Computed values

Crystal	Symmetry	System	Functional	Remark	Result	expt.
Lu2Ta2W3Re2	I4/mmm	-	r2SCAN+rVV10	-	mean atomic volume 18.2 Å3/atom	-
MgSi2O5	P2/c, no. 13	-	DFT (r2SCAN)	-	ΔE vs. competing phases 40 meV atom⁻¹	-
ordered IrSb0.5P1.5	P21, no. 4	-	r2SCAN+rVV10	-	density 9.78 g/cm³; ΔE vs. competing phases 96 meV atom⁻¹; atomisation energy per atom 5.39 eV atom⁻¹	-
CuIn17Sb6S36	Pm, no. 6	-	HSEsol	-	formation enthalpy -0.52 eV atom⁻¹	-
K5LiIn2NHS5	Cc, no. 9	-	r2SCAN+rVV10	-	net magnetic moment μ 0.00 μB per atom	-
Rb2PdSi5S12	P4/n, no. 85	-	hybrid DFT (HSE06)	-	calculated electronic band gap 2.70 eV	-
kurnakovite (MgB3O3(OH)5·5H2O)	-	-	r2SCAN+rVV10	-	compression modulus 45 GPa	-
Ge4Se3S	Pm	interstitial H	the study of a defect (r2SCAN+rVV10, against HSE06's band edges)	-	defect formation energy at mid-gap under the most favorable growth conditions 1.34 eV	-
LiIrCuZn3	P3m1	(0001) surface	DFT (r2SCAN)	-	surface formation energy 1.21 J m-2	-
Nb2TeSe3I4	Cm, no. 8	-	r2SCAN+rVV10	-	density 5.66 g/cm³; ΔE vs. competing phases 10 meV atom⁻¹; atomisation energy per atom 3.63 eV atom⁻¹	-
SrAl2O4	Fd-3m, no. 227	-	DFT (r2SCAN)	-	formation enthalpy -3.00 eV atom⁻¹	SrAl2O4 (α, P21): formation enthalpy -2338.9 kJ/mol (298 K)
Ba2Zr2Al7Bi	P-3m1	-	DFT (r2SCAN)	-	formation enthalpy -0.51 eV atom⁻¹	-
Cd2OSe	I-42d, no. 122	-	hybrid DFT (HSE06)	-	formation enthalpy -0.83 eV atom⁻¹	-
BaHfSe3	Pnma, no. 62	(001) facet	r2SCAN+rVV10	-	surface formation energy 0.67 J m-2	-
WOsSi	F-43m, no. 216	-	DFT (r2SCAN)	-	density 13.42 g/cm³; ΔE vs. competing phases 72 meV atom⁻¹; atomisation energy per atom 7.10 eV atom⁻¹; DOS(E_F) 0.07 per eV per atom	-
Sr2N	R-3m	-	DFT (r2SCAN)	-	mean atomic volume 29.8 Å3/atom	-
YTi3O6	P-1, no. 2	-	hybrid DFT (HSE06)	-	calculated electronic band gap 1.01 eV	-
monoclinic LaTaO4	-	-	hybrid DFT (HSE06)	-	calculated E_g (direct) 5.48 eV; calculated E_gap with SO coupling 5.34 eV	-
Hf6Cd4Tl2N3	P-3m1, no. 164	(0001) facet	DFT (r2SCAN)	-	vacuum work function 4.00 eV	-
TaNbC	Pnma	neutral C vacancy	DFT (r2SCAN)	-	change in total supercell magnetisation on introducing a vacancy 0.00 μ_B	-
LaCo	Cmcm, no. 63	-	DFT (r2SCAN)	-	density 6.53 g/cm³; atomisation energy per atom 4.30 eV atom⁻¹; DOS(E_F) 0.329 per eV per atom	-
W2NiPt3	Pmma, no. 51	-	DFT (r2SCAN)	-	calculated electronic band gap 0.00 eV	-
infinite-layer BaFeO2	-	element: O, temperature: 1200, vacancies: 2	PET-OMat corrected by r2SCAN+U, by classical dynamics	-	log₁₀ D*(O) (value or upper bound, 1200 K, 2% O vacancies, MD with a DFT-corrected MLIP) -5.42 cm²/s; log₁₀ σ_O (ionic, 1200 K, 2% of O sites vacant, value or upper limit) 0.17 log₁₀ of S/cm; activation energy for O diffusion with 2% O vacancies from MD with a DFT-corrected potential 0.66 eV	-
Pr2Ru3Ge5	P4/mnc	(101) surface	DFT (PBEsol)	-	vacuum work function 3.60 eV	-
PtZnGa	Pnma	-	r2SCAN+rVV10	-	formation enthalpy -0.55 eV atom⁻¹	-
orthorhombic NiGe	-	elements: metals	DFT (r2SCAN)	another defect is cheaper	minimum site-exchange energy of two unlike atoms 2.62 eV	-
La5Se2S5	C2/m, no. 12	-	DFT (PBEsol)	-	mean atomic volume 26.7 Å3/atom	-
Hf2CuGe2PS	P4/nmm, no. 129	-	DFT (r2SCAN)	-	compression modulus 139 GPa	-
B3AsP2	Cmc21, no. 36	-	hybrid DFT (HSE06)	-	calculated E_g (direct) 1.78 eV; calculated E_gap with SO coupling 1.75 eV	-
NaY6Zr2N9	R3m	-	DFT (r2SCAN)	-	net magnetic moment μ 0.00 μB per atom	-
Sr8Ru15Sb16	P-4m2, no. 115	-	SCAN	-	mean atomic volume 22.7 Å3/atom	-
Li4Hg29Mn2Se32	Cmm2, no. 35	(001) facet	r2SCAN+rVV10	-	surface formation energy 0.36 J m-2	-